| Formula | Space group | Functional | Remark | Result |
|---|---|---|---|---|
| Cd/Cd2SeTe(110) Schottky junction | - | r2SCAN with HSE06 band edges | this method failed a lab check: a barrier's change between two contacts on one III–V crystal; this method failed a lab check: a barrier's change between two nitrides or other such compounds on Si or Ge | n-SBH 0.0247 eV; p-SBH 1.07 eV |
| Mg3ZnTe4 | P-43m | a fit to the RPA's screening (on r2SCAN's bands) | - | inverse range of the dielectric screening 1.10 Å⁻¹ |
| Ti-terminated Ti3AlC2(0001)–K(110) interface | - | r2SCAN+rVV10 | - | work of separation (WoS) 1.05 J m-2; effective work of adhesion min(W_sep, 2γ_metal) 0.265 J m-2; Young contact angle θY 0 degrees; interface spacing 3.37 angstrom |
| La(0001) [P6_3/mmc]/YTaO4(001) [P2/c] | - | r2SCAN+rVV10 | - | shortest interatomic distance across the interface 2.32 angstrom; interface dipole potential step ΔV -0.254 eV |
| AlTaB | Cmcm, #63 | DFT (r2SCAN) | - | bulk elastic modulus 207 GPa |
| Li2S(111) [Fm-3m]/Si(111) [Fd-3m] | - | r2SCAN+rVV10 | - | shortest interatomic distance across the interface 2.94 angstrom |
| P solute in Cu at 800 K | - | DFT (r2SCAN) | - | free energy of grain boundary segregation -0.831 eV; minimum segregation energy -1.05 eV; change in crystal volume due to one solute atom 1.30 Å3 |
| Cu(100) [Fm-3m]/CaSnO3(010) [Pnma] | - | r2SCAN+rVV10 | - | shortest interatomic distance across the interface 1.99 angstrom; interface dipole potential step ΔV -0.0716 eV |